First-principles data

r2SCAN+U gives CsCoO2 in #9 a mass density of 5.15 g/cm^3 and a decomposition energy (negative if stable) of 30 meV per atom.